DFT results

Compound; System; Functional; Remark; Quadrupole coupling C_Q of ¹⁷O [MHz]
InGaZnO4 in a low-density amorphous state at 5.24 g/cm³; "O atom (bonded to 3 In; 3.80 Å from the defect) at interstitial H (charge -1; as a hydroxyl; nearest metals Zn at 2.4 Å, Ga at 2.6 Å, In at 2.6 Å, In at 2.7 Å and Ga at 2.9 Å)"; HSE06 on r2SCAN geometries; "such values missed their lab check; a learned potential made the glass; metals trap two of the electrons, and in HSE06 such forms are almost never as stable as charge +1"; -3.16
amorphous InZnO_x (In/Zn = 1/3); O atom (bonded to 5 Zn at 1.91 to 2.47 Å), sample 3, generated by quenching, no defect introduced; LAK on r2SCAN geometries; "such values missed their lab check; a learned potential made the glass"; -3.88
amorphous In-Ga oxide (In:Ga = 1:2); O atom (bonded to 3 In and 1 Ga at 1.97 to 2.41 Å), defect-free, quenched sample 1; HSE06 on r2SCAN geometries; "such values missed their lab check; a learned potential made the glass"; 1.40
a-InGaZnO (In:Ga:Zn = 2:2:1); O atom (bonded to 2 In and 1 Ga at 1.81 to 2.17 Å), sample 3, generated by quenching, no defect introduced; HSE06 on r2SCAN geometries; "such values missed their lab check; a learned potential made the glass"; 4.30